LAK on r²SCAN geometries gives a Ga atom (bonded to 5 O; 3.53 Å from the defect) at an O vacancy holding two H (charge 0; as two H on metals; the missing O was bonded to 3 Zn; nearest metals Zn at 1.6 Å, Zn at 2.1 Å, Zn at 2.3 Å, Zn at 3.1 Å and In at 3.7 Å) in a-InGaZnO4 cooled at a rate of 270 × 10¹² K/s (remark: such values missed their lab check; a learned potential made the glass) a gallium-71 quadrupolar coupling C_Q of 13.3 MHz.